Computed values

According to LAK, orthorhombic ordered Ge0.25Sn0.5Si0.25O2 [Pmmm, No. 47] (remark: doubtful: it includes the strain energy of another functional's geometry) has an energy of mixing ΔE_mix (reference states: GeSi3O8 and GeSn3O8, both in space group Pmmm) of 66.76 meV/atom.